{"compound": "an O vacancy with added N near the interface of amorphous Al2O3 on amorphous InGa3Zn2O8", "system": "1.2 Å into the amorphous Al2O3 from interface 1", "method": "hybrid DFT (HSE06)", "remark": "one site in one model; this method missed its lab check", "E_t − E_v (+2/+1), a-InGa3Zn2O8 [eV]": 1.44}
{"compound": "an O vacancy with added N near the interface of amorphous HfO2 on amorphous InGa3Zn2O8", "system": "1.0 Å into the amorphous HfO2 from interface 1", "method": "hybrid DFT (HSE06)", "remark": "one site in one model; a metastable level; this method missed its lab check", "E_t − E_v (0/-1), a-InGa3Zn2O8 [eV]": 2.12}